Computed values

[r2SCAN on HSE06 geometries] ferroelectric orthorhombic HfO₂, Ti_Hf–V_O complex, charge +1, spin 1/2, on the O site with 4 Hf at a mean 2.18 Å, about C1 symmetry, nucleus: Hf with 7 O at 2.03 to 2.26 Å, 3.36 Å from the atom with the most spin (remark: the electron may be partly the host's own): net spin within the atom's Voronoi cell = 0.004 electrons